At the LDA level, the (100) surface of ordered In0.6Ga0.4P [C2, no. 5] (13.5 Å slab) shows a computed band gap of 1.1 eV.

According to r2SCAN, HfN [P63/mmc] has a density of states within about 0.2 eV of the Fermi level of 0.119 states/eV per atom.

At the r2SCAN level, the (110) surface of TiV2Ir [Ama2] (9.8 Å film) shows a surface energy of 3.1 J/m².

At the r²SCAN+D3(BJ) level, a zinc substitutional on hafnium in 1T-hafnium disulfide [P-3m1, no. 164] (substitution level 1/9) (remark: doubtful: the moment doesn't fit the electron count, so bands are partly filled on this k-mesh) shows a net spin moment of the cell of 0.889 μB and a largest spin moment on one atom of 0.115 μB.

According to r²SCAN+rVV10, a neutral vacancy on the manganese sublattice (next to 6 Mn) in niobium manganese silicide (Nb3Mn8Si) [P3m1, no. 156] (36-atom supercell, elemental reference states) (remark: doubtful) has a defect formation energy of 1.1 eV.

At the HSE06 level, intermetallic Ru5Ni2 [R-3m, no. 166] shows a density of states within about 0.2 eV of the Fermi level of 0.938 states/eV per atom.

According to r2SCAN, intermetallic CaPdAgZn [R3m, no. 160] has a lattice constant a of 4.430 Å, a lattice constant c of 14.65 Å, a density of 6.401 g/cm³, a mean distance to the nearest neighbour of 2.709 Å and a shortest distance between two atoms of 2.573 Å.

According to LDA, a neutral Hf vacancy (site 1 of 2) in Hf2TiGeO8 [Pmmm] (36-atom cell) (remark: doubtful: the moment doesn't fit the electron count, so bands are partly filled on this k-mesh) has a computed widest gap near the Fermi level of 1.346 eV and a computed gap between filled and empty levels of 0.000 eV.

According to r2SCAN, the (0001) surface of Ir [R-3m] (13.3 Å film) has a density of states within about 0.2 eV of the Fermi level of 1.147 states/eV per atom.

At the PBEsol level, Re substituting for Zn in InGaZnO4 [R3m] (1 in 4) shows a substitution energy of 4.8 eV.

According to PBEsol, a neutral vacancy on the titanium sublattice (next to 7 Rh and 1 Ti) in intermetallic Ti4Rh3 [R-3, no. 148] (28-atom supercell) has a density of states within about 0.4 eV of the Fermi level of 0.984 states/eV per atom.

According to PBEsol, the (11-20) surface of yttrium rhodium aluminum germanide (YRhAl4Ge2) [R-3m, no. 166] (6.1 Å slab) has a surface energy of 1.4 J/m².

At the PBEsol level, hafnium vanadium germanide (HfV6Ge6) [P6/mmm, no. 191] shows a bulk modulus of 171 GPa.

At the HSE12s level, Na12P4SbSe15 [R3m, no. 160] shows a computed widest gap near the Fermi level of 0.947 eV, a computed gap between filled and empty levels of 0.000 eV and a largest spin moment on one atom of 0.301 μB.

At the PBEsol level, the (110) surface of Y4CTe2 [C2/m] (10.9 Å film) shows a work function of 2.6 eV.

At the HSE06 level, tantalum niobium vanadium carbide (TaNbVC2) [R3m, no. 160] shows a density of states within about 0.4 eV of the Fermi level of 0.348 states/eV per atom.

At the PBEsol level, Nb2CuC [P63/mmc] shows an elastic constant C33 of 265.8 GPa, an elastic constant C44 of 30.74 GPa, a Poisson's ratio (Hill average) of 0.375, a longitudinal speed of sound in a polycrystal of 5.744 km/s, a transverse speed of sound in a polycrystal of 2.568 km/s and an elastic Debye temperature of 360.6 K.

At the HISS level, the (010) surface of intermetallic Fe2Pt3Al [Cmmm, no. 65] (11.7 Å slab) shows a net moment of 1.2 μB per atom.

According to r2SCAN, zinc chromium aluminum selenide (Zn2Cr3AlSe8) [R-3m, no. 166] has an energy of formation of -0.9 eV per atom.

At the MS2 level, the (11-20) surface of MgPbSSe [P-6m2, no. 187] (9.9 Å slab) shows a computed smallest direct gap of 1.234 eV.

According to LDA, lithium magnesium ruthenium oxide (Li2MgRuO4) [P2/m, no. 10] has a computed widest gap near the Fermi level of 0.717 eV and a computed gap between filled and empty levels of 0.000 eV.

At the optB86b-vdW level, a gallium substitutional on germanium in ordered Sn0.4Ge0.2Si0.4 [C2/m, no. 12] (substitution level 1/6) (remark: doubtful: it includes the strain energy of another functional's geometry) shows a substitution energy of 0.0 eV.

At the PBEsol level, a (101)-oriented slab of intermetallic CuInSn (film thickness ~11 Å, {111}-oriented with respect to the parent cubic axes, Pd in place of the outermost In) shows a mean distance to the nearest neighbour of 2.648 Å, a height between the outermost atoms of 9.320 Å and a distance from a replaced site to the nearest atom of the rest of the film of 2.731 Å.

According to LDA, InGa5Se5S [Cm] has a mean electron mass of 0.11 electron masses.